Simulation summary

According to PET-OMat-S (machine-learned potential), ScPtGe [Pnma] has a volume per atom of 17.7 Å^3/atom.

According to DFT-r2SCAN, CoPTe [Pmn21] has a volume per atom of 17.0 Å^3/atom.